{"formula": "Ge2SbGaTe5", "sg": "P3m1", "case": "+1.5% biaxial strain in the (0001) plane", "xc": "rev-vdW-DF2", "E(ε) − E(0) [meV/atom]": 2.275, "mean in-plane stress (negative in compression) [GPa]": 0.947}
{"formula": "C40 chromium disilicide", "case": "-1.2% strain applied along the [0001] axis", "xc": "PET-MAD-S 1.6 (machine-learned potential)", "E(ε) − E(0) [meV/atom]": 1.809, "uniaxial stress σ (positive in tension) [GPa]": -4.261}
{"formula": "orthorhombic CdZn3", "sg": "Pmm2", "case": "+1.6% strain applied along the [010] axis", "xc": "MACE-MPA-0 (machine-learned potential)", "E(ε) − E(0) [meV/atom]": 0.385, "uniaxial stress σ (positive in tension) [GPa]": 0.423}
{"formula": "rhombohedral Sb2SeTe2", "sg": "R3m", "case": "under uniaxial strain of +2% in the [11-20] direction, other dimensions fixed", "xc": "PBE+D3(BJ)", "E(ε) − E(0) [meV/atom]": 2.943, "uniaxial stress σ (positive in tension) [GPa]": 1.596}
{"formula": "hexagonal LaYSc2O6", "sg": "P-6m2", "case": "+1% strain applied along the [1-100] axis", "xc": "PET-OMAD-S (machine-learned potential)", "E(ε) − E(0) [meV/atom]": 0.668, "uniaxial stress σ (positive in tension) [GPa]": 1.546}
{"formula": "frankdicksonite (barium difluoride)", "case": "-3% equibiaxial strain in (110), other strain components zero", "xc": "PW91", "E(ε) − E(0) [meV/atom]": 17.55, "mean in-plane stress (negative in compression) [GPa]": -4.407}
{"formula": "monoclinic zirconium titanate", "sg": "P21", "case": "under uniaxial strain of +3% in the [010] direction, other dimensions fixed", "xc": "LDA", "E(ε) − E(0) [meV/atom]": 11.29, "uniaxial stress σ (positive in tension) [GPa]": 11.81}
{"formula": "CoMn", "sg": "R-3m", "case": "+1.2% shear strain between [11-20] and [0001]", "xc": "PET-OMat-S (machine-learned potential)", "E(ε) − E(0) [meV/atom]": 0.607, "shearing stress [GPa]": 1.522}
{"formula": "monoclinic Sn2GeSe6", "sg": "C2/m", "case": "-1.2% equibiaxial strain in (001)", "xc": "CHGNet 0.3.0+D3(BJ) (machine-learned potential)", "E(ε) − E(0) [meV/atom]": 0.630, "mean in-plane stress (negative in compression) [GPa]": -0.404}
{"formula": "hexagonal Al2SeS", "sg": "P-6m2", "case": "+0.75% equibiaxial strain in (0001)", "xc": "revPBE+D3(BJ)", "E(ε) − E(0) [meV/atom]": 1.016, "mean in-plane stress (negative in compression) [GPa]": 0.980}
{"formula": "Na2TaNbO6", "sg": "P4/mmm", "case": "-1.5% uniaxial strain along [100]", "xc": "PET-OMat-S (machine-learned potential)", "E(ε) − E(0) [meV/atom]": 3.753, "uniaxial stress σ (positive in tension) [GPa]": -6.384}
{"formula": "trigonal PdCu7In4", "sg": "P-3m1", "case": "under uniaxial strain of +1% in the [11-20] direction, other dimensions fixed", "xc": "PET-OMAD-S (machine-learned potential)", "E(ε) − E(0) [meV/atom]": 0.699, "uniaxial stress σ (positive in tension) [GPa]": 1.492}
{"formula": "SiGe", "sg": "Pm", "case": "-3% uniaxial strain along [001], other dimensions held", "xc": "Tersoff (force field)", "E(ε) − E(0) [meV/atom]": 10.40, "uniaxial stress σ (positive in tension) [GPa]": -5.294}
{"formula": "InAlS3", "sg": "Cm", "case": "-2% uniaxial strain along [010]", "xc": "revPBE+D3(BJ)", "E(ε) − E(0) [meV/atom]": 2.835, "uniaxial stress σ (positive in tension) [GPa]": -2.346}
{"formula": "tetragonal Fe4CoNi3", "sg": "P4mm", "case": "+1.2% equibiaxial strain in (100)", "xc": "MEAM (force field)", "E(ε) − E(0) [meV/atom]": 3.427, "mean in-plane stress (negative in compression) [GPa]": 3.943}
{"formula": "trigonal MgCd2Zn3O6", "sg": "P3m1", "case": "+1% equibiaxial strain in (0001)", "xc": "LDA", "E(ε) − E(0) [meV/atom]": 1.218, "mean in-plane stress (negative in compression) [GPa]": 1.655}
{"formula": "tetragonal Mg4Ir10CoNiB4", "sg": "P4/m", "case": "-3.6% equibiaxial strain in (001)", "xc": "MACE-MPA-0 (machine-learned potential)", "E(ε) − E(0) [meV/atom]": 36.41, "mean in-plane stress (negative in compression) [GPa]": -12.49}
{"formula": "rhombohedral Ge5Si3", "sg": "R3m", "case": "+3% equibiaxial strain in (0001), other strain components zero", "xc": "LDA", "remark": "doubtful", "E(ε) − E(0) [meV/atom]": 22.68}
{"formula": "triclinic Sn2Si7C", "sg": "P1", "case": "+1.2% equibiaxial strain in (001)", "xc": "SevenNet-l3i5 (machine-learned potential)", "remark": "doubtful: it relaxed to a cell whose proportions differ from the given one's by over 8%", "E(ε) − E(0) [meV/atom]": 1.919, "mean in-plane stress (negative in compression) [GPa]": 1.257}
{"formula": "tetragonal Mg4SiGe", "sg": "P4/mmm", "case": "under uniaxial strain of +3% in the [100] direction, other dimensions fixed", "xc": "r²SCAN+D3(BJ)", "E(ε) − E(0) [meV/atom]": 7.202, "uniaxial stress σ (positive in tension) [GPa]": 3.574}
{"formula": "orthorhombic WMo3N2", "sg": "Imm2", "case": "-0.8% equibiaxial strain in (100)", "xc": "PET-OMat-S (machine-learned potential)", "E(ε) − E(0) [meV/atom]": 3.253, "mean in-plane stress (negative in compression) [GPa]": -5.480}
{"formula": "2H-tungsten(IV) selenide", "sg": "P63/mmc", "case": "-2.4% equibiaxial strain in (0001)", "xc": "r²SCAN+D3(BJ)-ATM", "E(ε) − E(0) [meV/atom]": 18.73, "mean in-plane stress (negative in compression) [GPa]": -6.253}
{"formula": "monoclinic SnGeSi8C10", "sg": "Pm", "case": "+5.4% shear, axes [001] and [010]", "xc": "PET-MAD-S 1.6+D3(BJ) (machine-learned potential)", "E(ε) − E(0) [meV/atom]": 13.33, "shearing stress [GPa]": 7.257}
{"formula": "fcc cobalt metal", "case": "-1.2% equibiaxial strain in (001)", "xc": "PET-OMat-S (machine-learned potential)", "E(ε) − E(0) [meV/atom]": 2.365, "mean in-plane stress (negative in compression) [GPa]": -2.993}
{"formula": "high quartz (silicon(IV) oxide)", "case": "+1.5% equibiaxial strain in (10-10)", "xc": "PBE", "E(ε) − E(0) [meV/atom]": 3.971, "mean in-plane stress (negative in compression) [GPa]": 3.032}
{"formula": "zincblende indium monobismuthide", "case": "-0.8% equibiaxial strain in (110)", "xc": "optB88-vdW", "E(ε) − E(0) [meV/atom]": 0.739, "mean in-plane stress (negative in compression) [GPa]": -0.388}
{"formula": "cadmium diiodide", "case": "2D sheet, in-plane εxx = εyy = +1%", "xc": "PBE", "E(ε) − E(0) [meV/atom]": 0.991, "average in-plane stress σ2D (+ tensile, − compressive) [N/m]": 0.306}
{"formula": "tetragonal SiS2", "sg": "I-42d", "case": "+1.5% biaxial strain in the (001) plane", "xc": "PBEsol", "E(ε) − E(0) [meV/atom]": 0.388, "mean in-plane stress (negative in compression) [GPa]": 0.332}
{"formula": "monoclinic Ag4PdNiSn2", "sg": "Pm", "case": "+2% equibiaxial strain in (001), other strain components zero", "xc": "MACE-MPA-0 (machine-learned potential)", "E(ε) − E(0) [meV/atom]": 7.726, "mean in-plane stress (negative in compression) [GPa]": 3.276}
{"formula": "CuPt-ordered GaAlAs2", "case": "-1% equibiaxial strain in (0001)", "xc": "GFN1-xTB (tight binding)", "E(ε) − E(0) [meV/atom]": 1.867, "mean in-plane stress (negative in compression) [GPa]": -1.325}
{"formula": "CuAu-type InGaAs2", "case": "+3% strain applied along the [110] axis", "xc": "HSE03", "remark": "doubtful: it includes the strain energy of another functional's geometry", "E(ε) − E(0) [meV/atom]": 1.961}
{"formula": "orthorhombic MnCoP", "sg": "Pnma", "case": "-2.25% equibiaxial strain in (001)", "xc": "PBE", "remark": "doubtful", "E(ε) − E(0) [meV/atom]": 13.33}